{"formula": "cyclo[C(CH2)CHCHCHCH] adsorbed on Sc/Si-terminated ScSi(010) (axes c < a < b)", "xc": "rev-vdW-DF2", "ΔE_ZPE upon adsorption [eV]": -0.02, "q_Bader(ads) [e]": -1.22, "work function change upon adsorption at one adsorbate per 1.16 nm² [eV]": 0.64, "harmonic ν_max of the adsorbate [1/cm]": 3137}
{"formula": "CH2CHI adsorbed on Cu(111)", "xc": "rev-vdW-DF2", "ΔE_ZPE upon adsorption [eV]": 0.01, "q_Bader(ads) [e]": 0.10, "work function change upon adsorption at one adsorbate per 0.9 nm² [eV]": -0.78, "harmonic ν_max of the adsorbate [1/cm]": 3128}
{"formula": "AlH2(acac)/Ni(111)", "case": "acac: acetylacetonate", "xc": "rev-vdW-DF2", "remark": "a bond is so stretched that an adsorbate may be little more than its pieces; a pose with a barely broken bond is lower; some starts fell apart, so it may be short-lived", "ΔE_ZPE upon adsorption [eV]": -0.07, "q_Bader(ads) [e]": 0.19, "work function change upon adsorption at one adsorbate per 0.85 nm² [eV]": -1.18, "harmonic ν_max of the adsorbate [1/cm]": 3042}
{"formula": "PtF2 adspecies on the Si-terminated (011) surface of PtSi (cell axes b < a < c)", "xc": "rev-vdW-DF2", "remark": "some starts fell apart, so it may be short-lived", "ΔE_ZPE upon adsorption [eV]": 0, "q_Bader(ads) [e]": -1.18, "work function change upon adsorption at one adsorbate per 1.58 nm² [eV]": 0.46, "harmonic ν_max of the adsorbate [1/cm]": 536}
{"formula": "Rh(hfac)(CO)2 adsorbed on Rh(111)", "case": "hfac: hexafluoroacetylacetonate", "xc": "rev-vdW-DF2", "ΔE_ZPE upon adsorption [eV]": -0.1, "q_Bader(ads) [e]": -0.95, "work function change upon adsorption at one adsorbate per 1.57 nm² [eV]": 0.40, "harmonic ν_max of the adsorbate [1/cm]": 3059}
{"formula": "adsorbed atomic F on Si-terminated TaSi2(10-12)", "xc": "rev-vdW-DF2", "ΔE_ZPE upon adsorption [eV]": 0.05, "q_Bader(ads) [e]": -0.87, "work function change upon adsorption at one adsorbate per 1.53 nm² [eV]": 0.24, "harmonic ν_max of the adsorbate [1/cm]": 599}
{"formula": "surface-bound SiHCl3 on silicon-terminated Mo5Si3(110)", "xc": "rev-vdW-DF2", "ΔE_ZPE upon adsorption [eV]": -0.01, "q_Bader(ads) [e]": -0.06, "work function change upon adsorption at one adsorbate per 1.01 nm² [eV]": -0.11, "harmonic ν_max of the adsorbate [1/cm]": 1997}
{"formula": "atomic chlorine adsorbed on CoSi(100) exposing both Co and Si atoms", "xc": "rev-vdW-DF2", "ΔE_ZPE upon adsorption [eV]": 0.03, "q_Bader(ads) [e]": -0.65, "work function change upon adsorption at one adsorbate per 1.17 nm² [eV]": 0.15, "harmonic ν_max of the adsorbate [1/cm]": 245}
{"formula": "BH2N(C(CH3)(NCH3))(CH3) on Ir(111)", "xc": "rev-vdW-DF2", "remark": "a bond is so stretched that an adsorbate may be little more than its pieces; some starts fell apart, so it may be short-lived", "ΔE_ZPE upon adsorption [eV]": -0.03, "q_Bader(ads) [e]": -0.22, "work function change upon adsorption at one adsorbate per 1.03 nm² [eV]": -1.41, "harmonic ν_max of the adsorbate [1/cm]": 3048}
{"formula": "Si(CH3)3(OC(CH3)(CHC(CH3)(O))) adsorbed on Mo(110)", "xc": "rev-vdW-DF2", "ΔE_ZPE upon adsorption [eV]": -0.05, "q_Bader(ads) [e]": -1.27, "work function change upon adsorption at one adsorbate per 1.75 nm² [eV]": -0.91, "harmonic ν_max of the adsorbate [1/cm]": 3037}
{"formula": "Al(EtCp) adsorbed on Al/Ni-terminated NiAl(110)", "xc": "rev-vdW-DF2", "ΔE_ZPE upon adsorption [eV]": 0.04, "q_Bader(ads) [e]": 0.79, "work function change upon adsorption at one adsorbate per 0.94 nm² [eV]": -0.99, "harmonic ν_max of the adsorbate [1/cm]": 3151}
{"formula": "Si-terminated hexagonal MoSi2(10-11) with adsorbed MoF3", "xc": "rev-vdW-DF2", "remark": "the surface itself rearranges; a bond is so stretched that an adsorbate may be little more than its pieces; some starts fell apart, so it may be short-lived", "ΔE_ZPE upon adsorption [eV]": 0.03, "q_Bader(ads) [e]": -1.50, "work function change upon adsorption at one adsorbate per 1.07 nm² [eV]": 0.50, "harmonic ν_max of the adsorbate [1/cm]": 599}
{"formula": "HN(CH3)2* on Si/Ti-terminated Ti5Si3(0001)", "xc": "rev-vdW-DF2", "remark": "the program warned about an electronic state", "ΔE_ZPE upon adsorption [eV]": 0.07, "q_Bader(ads) [e]": 0.00, "work function change upon adsorption at one adsorbate per 1.44 nm² [eV]": -0.66, "harmonic ν_max of the adsorbate [1/cm]": 3309}
{"formula": "CH3CCH adsorbed on Al-terminated RuAl(100)", "xc": "rev-vdW-DF2", "remark": "the program warned about an electronic state", "ΔE_ZPE upon adsorption [eV]": 0.04, "q_Bader(ads) [e]": -1.48, "work function change upon adsorption at one adsorbate per 1.07 nm² [eV]": 0.51, "harmonic ν_max of the adsorbate [1/cm]": 2953}
{"formula": "AlF3* on W(110)", "xc": "rev-vdW-DF2", "ΔE_ZPE upon adsorption [eV]": 0.01, "q_Bader(ads) [e]": -0.28, "work function change upon adsorption at one adsorbate per 1.14 nm² [eV]": 0.59, "harmonic ν_max of the adsorbate [1/cm]": 825}
{"formula": "surface-bound TiBr4 on aluminum-terminated Al3Ti(110)", "xc": "rev-vdW-DF2", "remark": "the program warned about an electronic state", "ΔE_ZPE upon adsorption [eV]": 0.01, "q_Bader(ads) [e]": -1.59, "work function change upon adsorption at one adsorbate per 1.4 nm² [eV]": 0.29, "harmonic ν_max of the adsorbate [1/cm]": 240}
{"formula": "adsorbed WO2Cl on Si-terminated tetragonal WSi2(112)", "xc": "rev-vdW-DF2", "ΔE_ZPE upon adsorption [eV]": 0.04, "q_Bader(ads) [e]": -1.67, "work function change upon adsorption at one adsorbate per 1.24 nm² [eV]": 0.54, "harmonic ν_max of the adsorbate [1/cm]": 597}
{"formula": "CH3CCH adsorbed on Ni-terminated δ-Ni2Si(100) (axes b < a < c)", "xc": "rev-vdW-DF2", "ΔE_ZPE upon adsorption [eV]": 0.06, "q_Bader(ads) [e]": -1.25, "work function change upon adsorption at one adsorbate per 1.05 nm² [eV]": -0.46, "harmonic ν_max of the adsorbate [1/cm]": 3006}
{"formula": "AlI* on Al/Ir-terminated IrAl(110)", "xc": "rev-vdW-DF2", "ΔE_ZPE upon adsorption [eV]": 0.05, "q_Bader(ads) [e]": 1.10, "work function change upon adsorption at one adsorbate per 1.02 nm² [eV]": 0.08, "harmonic ν_max of the adsorbate [1/cm]": 462}
{"formula": "Al(N(CH3)2)3 adsorbed on Al/Sc-terminated Al3Sc(111)", "xc": "rev-vdW-DF2", "ΔE_ZPE upon adsorption [eV]": 0.01, "q_Bader(ads) [e]": -0.54, "work function change upon adsorption at one adsorbate per 2.03 nm² [eV]": -0.43, "harmonic ν_max of the adsorbate [1/cm]": 3029}
{"formula": "AlHF2* on Ru(0001)", "xc": "rev-vdW-DF2", "ΔE_ZPE upon adsorption [eV]": 0.02, "q_Bader(ads) [e]": 0.19, "work function change upon adsorption at one adsorbate per 1.02 nm² [eV]": 0.61, "harmonic ν_max of the adsorbate [1/cm]": 1705}
{"formula": "surface-bound CH3C(CH2)NCCH2 on silicon-terminated NiSi2(111)", "xc": "rev-vdW-DF2", "ΔE_ZPE upon adsorption [eV]": 0.06, "q_Bader(ads) [e]": -1.77, "work function change upon adsorption at one adsorbate per 1.15 nm² [eV]": -0.52, "harmonic ν_max of the adsorbate [1/cm]": 3050}
{"formula": "ZrI4 adsorbed on Si-terminated ZrSi2(021) (axes c < a < b)", "xc": "rev-vdW-DF2", "remark": "some starts fell apart, so it may be short-lived", "ΔE_ZPE upon adsorption [eV]": 0.01, "q_Bader(ads) [e]": -0.19, "work function change upon adsorption at one adsorbate per 0.92 nm² [eV]": 0.23, "harmonic ν_max of the adsorbate [1/cm]": 206}
{"formula": "CO* on Al/Co-terminated CoAl(110)", "xc": "rev-vdW-DF2", "ΔE_ZPE upon adsorption [eV]": 0.08, "q_Bader(ads) [e]": -0.33, "work function change upon adsorption at one adsorbate per 0.91 nm² [eV]": 0.23, "harmonic ν_max of the adsorbate [1/cm]": 1956}